{"formula": "CuCr2PaO8", "sg": "I-4m2", "xc": "r²SCAN+U", "total magnetic moment per atom [μ_B/atom]": 0.00}
{"formula": "Y3Ag2", "sg": "P4/mmm", "xc": "r2SCAN", "total magnetic moment per atom [μ_B/atom]": 0.00}
{"formula": "Rb2Sc2US6", "sg": "C2/m", "xc": "r²SCAN+rVV10", "total magnetic moment per atom [μ_B/atom]": 0.00}
{"formula": "PaBrCl3", "sg": "C2/m", "xc": "r²SCAN+rVV10", "total magnetic moment per atom [μ_B/atom]": 0.00}